With r2SCAN+rVV10, we obtain for the removal of one surface atom as SiF4(g) on Si(110)-H surface (one H on each top Si atom) at an adsorbed HF coverage of 4.8 per nm² (1.25 nm² surface cell) (remark: not checked against measurements; a rebuilt layer, which a real surface needn't reach; an upper bound) a removal energy (at the easiest site found, with any ligands taken from the surface) of 2.23 eV.